First-principles data

Al3Nb (I4/mmm), Ti on Al's site, the 4d Al site, D022 structure
functional: r2SCAN + defect scattering theory
remark: not checked against measurements; only the initial slope, as a whole at.% may add far less; may not be converged with the cell's size
isotropic average of the dilute-limit defect resistivity per at.%: 41.0 μΩ cm per at.%
specific residual resistivity along the a axis (dilute limit): 33.9 μΩ cm per at.%
c-axis residual resistivity per atomic percent in the dilute limit: 55.3 μΩ cm per at.%